Computed values

formula & space group & functional & remark & D(E) averaged from about 0.4 eV below to about 0.4 eV above E$_{F}$ [states/eV per atom] \\
\hline
Ta2VN3 & P-62c & DFT-LDA & - & 0.268 \\
La2GaGe3 & C2 & vdW-DF2 & doubtful: it relaxed to a cell whose proportions differ from the given one's by over 8% & 0.537 \\